Simulation summary

transition-state theory with Eckart tunneling on ωB97M-V//ωB97X-D3(BJ) gives the gas-phase reaction MoOF4 + SiCl(OSiH3)3 → MoOClF3 + SiF(OSiH3)3 (second reactant: a molecular model of a chloride; surface modeled: silica) (remark: not checked against measurements) a log10(k∞/cm³ molecule⁻¹ s⁻¹) at 100 °C of -25.0, a log10(k∞/cm³ molecule⁻¹ s⁻¹) at 200 °C of -23.2, a log10(k∞/cm³ molecule⁻¹ s⁻¹) at 300 °C of -22.0 and a log10(k∞/cm³ molecule⁻¹ s⁻¹) at 400 °C of -21.1.
transition-state theory with Eckart tunneling on CCSD(T)//ωB97X-D3(BJ) predicts that the vapor-phase conversion of SiCl₄ and Si₂H₆ into SiHCl₃ and SiH₃SiH₂Cl by exchange of ligands (remark: not checked against measurements) has a log10(k∞/cm³ molecule⁻¹ s⁻¹) at 100 °C of -40.6, a log10(k∞/cm³ molecule⁻¹ s⁻¹) at 200 °C of -35.0, a log10(k∞/cm³ molecule⁻¹ s⁻¹) at 300 °C of -31.3 and a log10(k∞/cm³ molecule⁻¹ s⁻¹) at 400 °C of -28.7.
transition-state theory with Eckart tunneling on CCSD(T)//ωB97X-D3(BJ) gives Cl + AlH(CH₃)₂ → HCl + AlH(CH₂)(CH₃) (abstraction, gas phase) (remark: this method's rates of abstraction were about tenfold off measurements; in ωB97M-V at 300 °C it's limited by collisions, so only an upper bound; overstated, as the saddle lies below the reactants; the pair may be trapped as a complex) a log10(k∞/cm³ molecule⁻¹ s⁻¹) at 100 °C of -9.3, a log10(k∞/cm³ molecule⁻¹ s⁻¹) at 200 °C of -9.3, a log10(k∞/cm³ molecule⁻¹ s⁻¹) at 300 °C of -9.4 and a log10(k∞/cm³ molecule⁻¹ s⁻¹) at 400 °C of -9.5.
transition-state theory with Eckart tunneling on ωB97M-V//ωB97X-D3(BJ) predicts that the gas-phase reaction Ru(C2H5)Cp(CO) + Si(OH)(NH2)3 → RuH(OSi(NH2)3)(C2H5)Cp(CO) (second reactant: a molecular model of a silanol on nitride; surface modeled: silicon nitride) (remark: not checked against measurements) has a log10(k∞/cm³ molecule⁻¹ s⁻¹) at 100 °C of -28.3, a log10(k∞/cm³ molecule⁻¹ s⁻¹) at 200 °C of -25.8, a log10(k∞/cm³ molecule⁻¹ s⁻¹) at 300 °C of -24.1 and a log10(k∞/cm³ molecule⁻¹ s⁻¹) at 400 °C of -22.9.
transition-state theory with Eckart tunneling on ωB97M-V//ωB97X-D3(BJ) gives the vapor-phase conversion of SiHCl₃ and AlH(CH₃)₂ into SiH₂Cl₂ and Al(CH₃)₂Cl by exchange of ligands (remark: not checked against measurements; overstated, as the saddle lies below the reactants) a log10(k∞/cm³ molecule⁻¹ s⁻¹) at 100 °C of -15.5, a log10(k∞/cm³ molecule⁻¹ s⁻¹) at 200 °C of -15.4, a log10(k∞/cm³ molecule⁻¹ s⁻¹) at 300 °C of -15.3 and a log10(k∞/cm³ molecule⁻¹ s⁻¹) at 400 °C of -15.2.
transition-state theory with Eckart tunneling on PBE0-D3(BJ)//ωB97X-D3(BJ) predicts that the gas-phase conversion of VOCl₃ to VO(SiH₃)Cl₂ via silylation by Si₂H₆ with release of SiH₃Cl (remark: not checked against measurements) has a log10(k∞/cm³ molecule⁻¹ s⁻¹) at 100 °C of -33.8, a log10(k∞/cm³ molecule⁻¹ s⁻¹) at 200 °C of -29.7, a log10(k∞/cm³ molecule⁻¹ s⁻¹) at 300 °C of -27.0 and a log10(k∞/cm³ molecule⁻¹ s⁻¹) at 400 °C of -25.1.
transition-state theory with Eckart tunneling on PW6B95-D3(BJ)//ωB97X-D3(BJ) predicts that the gas-phase reaction Hf(CH3O)(MeCp)2(CH3) + Si(OH)(NH2)3 → Hf(OSi(NH2)3)(CH3O)(MeCp)(CH3) + MeCpH (second reactant: a molecular model of a silanol on nitride; surface modeled: silicon nitride; MeCpH: 1-methylcyclopentadiene) (remark: not checked against measurements) has a log10(k∞/cm³ molecule⁻¹ s⁻¹) at 100 °C of -24.0, a log10(k∞/cm³ molecule⁻¹ s⁻¹) at 200 °C of -22.6, a log10(k∞/cm³ molecule⁻¹ s⁻¹) at 300 °C of -21.6 and a log10(k∞/cm³ molecule⁻¹ s⁻¹) at 400 °C of -20.9.
transition-state theory with Eckart tunneling on PBE0-D3(BJ)//ωB97X-D3(BJ) gives the vapor-phase conversion of MoO₂I₂ and SiH₂Cl₂ into MoO₂ClI and SiH₂ClI by exchange of ligands (remark: not checked against measurements) a log10(k∞/cm³ molecule⁻¹ s⁻¹) at 100 °C of -29.1, a log10(k∞/cm³ molecule⁻¹ s⁻¹) at 200 °C of -26.1, a log10(k∞/cm³ molecule⁻¹ s⁻¹) at 300 °C of -24.1 and a log10(k∞/cm³ molecule⁻¹ s⁻¹) at 400 °C of -22.8.